According to DFT-HSE06, an aluminum–oxygen divacancy (VAl–VO) in θ-aluminum oxide (C2/m) (global-minimum configuration found for each charge state) (remark: the supercell may bias an open shell's anisotropy; not checked against measurements) has a slope of the formation energy with tensile biaxial strain in the (001) plane (charge 0) of 158 meV/% and a slope of the formation energy with tensile strain under uniaxial stress along [100] (charge 0) of 42 meV/%.

At the DFT-HSE06 level, a zinc antisite on the gallium site (ZnGa) in IGZO (InGaZnO₄) (P2/m) (cation-ordered structure, lowest-energy configuration for each charge state) (remark: the supercell may bias an open shell's anisotropy; not checked against measurements) shows a slope of the formation energy with tensile biaxial strain in the (001) plane (charge +1, Fermi level at the valence band top) of -24 meV/% and a slope of the formation energy with tensile strain under uniaxial stress along [100] (charge +1, Fermi level at the valence band top) of 1 meV/%.

According to DFT-HSE06, a tungsten dopant on a hafnium site (WHf) in hafnia (HfO₂) (Pca2₁) (global-minimum configuration found for each charge state) (remark: the supercell may bias an open shell's anisotropy; not checked against measurements) has a slope of the formation energy with tensile biaxial strain in the (001) plane (charge 0) of 51 meV/% and a slope of the formation energy with tensile strain under uniaxial stress along [100] (charge 0) of 22 meV/%.